compound  symmetry  case  functional  remark  result
MgZn2Se3  P-3m1  -  PBEsol  -  lowest optical phonon frequency at Γ (imaginary shown as negative) -45.87 cm-1
Ta2MoLi  P4/mmm  -  PET-MAD-S 1.6 (machine-learned potential)  -  lowest optical phonon frequency at Γ (imaginary shown as negative) 85.22 cm-1
Ga5AlAs4Sb2  Pmm2  -  MACE-MPA-0 (machine-learned potential)  -  lowest optical phonon frequency at Γ (imaginary shown as negative) 43.81 cm-1
cubic MgO2  -  -1.5% biaxial strain parallel to (001), zero out-of-plane strain  PBEsol+D3(BJ)  -  lowest optical phonon frequency at Γ (imaginary shown as negative) 214.1 cm-1; relative permittivity εr (electronic contribution, averaged over directions) 3.057; directionally averaged long-wavelength refractive index 1.748
Mg2HfZn6  P6/mmm  -  PBEsol  -  lowest optical phonon frequency at Γ (imaginary shown as negative) 77.34 cm-1; ρph(300 K) in the ab plane 26.43 μΩ-cm; ρph(300 K) along c 16.77 μΩ-cm; electron-phonon coupling constant λ 0.711; electron mean free path λ (300 K) 5.059 nm
Tl2Ga2AlSb5  R3m  -  r2SCAN  -  lowest optical phonon frequency at Γ (imaginary shown as negative) 21.22 cm-1
SrLa2HfO6  R3  -  r2SCAN  -  lowest optical phonon frequency at Γ (imaginary shown as negative) 106.0 cm-1
MnNi3S4  P-43m  -  PBEsol  -  lowest optical phonon frequency at Γ (imaginary shown as negative) 121.5 cm-1
LaHgBiO  P4/nmm  -  HSE06  -  lowest optical phonon frequency at Γ (imaginary shown as negative) 30.56 cm-1
Ca4SSe3  Cmmm  -2.4% biaxial strain parallel to (001)  r2SCAN  -  lowest optical phonon frequency at Γ (imaginary shown as negative) 88.90 cm-1; relative permittivity εr (electronic contribution, averaged over directions) 5.045; directionally averaged long-wavelength refractive index 2.246
Au2AgZn  P4/mmm  at 6 GPa  PET-MAD-S 1.6 (machine-learned potential)  -  lowest optical phonon frequency at Γ (imaginary shown as negative) 65.66 cm-1
In3Al2AsSb4  R3m  -2% biaxial strain parallel to (10-10)  SevenNet-0 (machine-learned potential)  -  lowest optical phonon frequency at Γ (imaginary shown as negative) 24.63 cm-1
Pt5Se6Te4  P3m1  -  rVV10  -  lowest optical phonon frequency at Γ (imaginary shown as negative) 20.32 cm-1
Y2NiSi  Amm2  in the Y2IrSi lattice  r2SCAN  -  lowest optical phonon frequency at Γ (imaginary shown as negative) 110.5 cm-1
HfO2  P42/nmc  P = 7.5 GPa  PBEsol  -  lowest optical phonon frequency at Γ (imaginary shown as negative) 112.8 cm-1
Ba2LaRuO6  R-3  uniaxially strained by +1% along [11-20]  PET-OMat-S (machine-learned potential)  not the ground state  lowest optical phonon frequency at Γ (imaginary shown as negative) 27.20 cm-1
MgHfPtZn  F-43m  -  PBEsol  -  lowest optical phonon frequency at Γ (imaginary shown as negative) 96.66 cm-1; electron-phonon coupling constant λ 0.559; electron mean free path λ (300 K) 4.578 nm
Co2As2O7  C2/m  P = 15 GPa  PET-OMat-S (machine-learned potential)  -  lowest optical phonon frequency at Γ (imaginary shown as negative) -140.4 cm-1
TiIr2Al  Fm-3m  -  rVV10  -  lowest optical phonon frequency at Γ (imaginary shown as negative) 67.66 cm-1
Hf3SnO8  P-43m  -  PBEsol  -  lowest optical phonon frequency at Γ (imaginary shown as negative) 113.1 cm-1; relative permittivity εr (electronic contribution, averaged over directions) 5.202; directionally averaged long-wavelength refractive index 2.281; optical anisotropy Δn (ne − no) 0.000
AgF  P63/mmc  -  vdW-DF3-opt1  -  lowest optical phonon frequency at Γ (imaginary shown as negative) 53.50 cm-1
LaCu2Ga3  P6/mmm  -  HSEsol  -  lowest optical phonon frequency at Γ (imaginary shown as negative) 88.15 cm-1
CrSi2  Fddd  +2% biaxial strain in the (001) plane  GAM  -  lowest optical phonon frequency at Γ (imaginary shown as negative) 202.4 cm-1
VRu2  Immm  -  r2SCAN  -  lowest optical phonon frequency at Γ (imaginary shown as negative) 81.41 cm-1